- SiO2(0001) (α-quartz, 9.7 geminal SiOH/nm²), ordered monolayer of the aminosilane C16H34F3NSi (O-H* + R-SiMe2(NMe2) → O-SiMe2R* + HNMe2, R = 12,12,12-trifluorododecyl), grafting density 3.25 molecules/nm², 2 per simulation cell: rev-vdW-DF2 (remark: this kind of calculation missed its lab check; such changes were mostly too negative) change in work function on coating (the step in the vacuum level, with no band bending) 0.26 eV
- clean TiN(100), ordered monolayer of the amine C18H39N (R-NH2 → RNH2*, R = octadecyl), grafting density 3.74 molecules/nm², 1 per simulation cell: r²SCAN+rVV10 on rev-vdW-DF2 geometries (remark: this kind of calculation missed its lab check; such changes were mostly too negative) change in work function on coating -1.50 eV
- bare Mo(110), ordered monolayer of the thiol C18H38S (R-SH → RS* + ½ H2, R = octadecyl), 4.77 molecules per nm², 1 per cell: optB88-vdW on rev-vdW-DF2 geometries (remark: this kind of calculation missed its lab check; such changes were mostly too negative; noisy by about 0.05 eV) change in work function on coating -1.90 eV
- pristine α-Al2O3(0001), ordered monolayer of the amine C6H7N (R-NH2 → RNH2*, R = phenyl), grafting density 2.56 molecules/nm², 1 per simulation cell: optB88-vdW on rev-vdW-DF2 geometries (remark: this kind of calculation missed its lab check; such changes were mostly too negative) change in work function on coating (the step in the vacuum level, with no band bending) -1.26 eV